Computed values

At the r2SCAN level, cubic NbMnFeSi (space group F-43m) shows an energy above hull of 191 meV/atom, a cohesive energy of 5.01 eV/atom and a density of 7.89 g/cm³.